Simulation summary

Q: What does DFT (r2SCAN) give for Re3MnIr4 in Pmma?
A: The calculated E_gap is 0.00 eV.

Task: estimate the hybrid DFT (HSE06) result for Ge8Se7S in P-1.
Answer: calculated E_gap 1.43 eV